Computed values

monoclinic HfO2 (P2_1/c), complex of substitutional fluorine on the oxygen site and substitutional niobium on the hafnium site / HSE / Eb (> 0 is attractive) for Fermi level at the host's own trapped hole's level: -0.34 eV / Eb (> 0 is attractive) for Fermi energy at mid-gap: -0.34 eV / Eb (> 0 is attractive) for neutral pair from neutral constituents: 1.46 eV